First-principles data

HSE06 ΔSCF on r2SCAN+rVV10 geometries run on hydroxylated α-Al₂O₃ (0001) facet with bridge-bonded OH at a surface concentration of 15.3/nm², C atom (in a molecule with no bond to the surface; bonded to H, 2 C and Pt; one of 4 alike) of intact adsorbed Pt(MeCp)Me3, adsorbate coverage of 0.73 per nm² (remark: its lab check passed, but had no case like this) finished: C 1s binding energy (referenced to the vacuum level of the adsorbate-free surface, calibrated to one measured line) = 289.38 eV
HSE06 ΔSCF on r2SCAN+rVV10 geometries run on α-cristobalite SiO₂(101) surface with 4.9 single silanol groups per nm², C atom (bonded to 3 H and C; 1.4 Å above the adsorbate-free surface's top heavy atom) of intact adsorbed AlEt2Cl, adsorbate coverage of 0.61 per nm² (remark: its lab check passed, but had no case like this) finished: C 1s binding energy (referenced to the vacuum level of the adsorbate-free surface, calibrated to one measured line) = 289.90 eV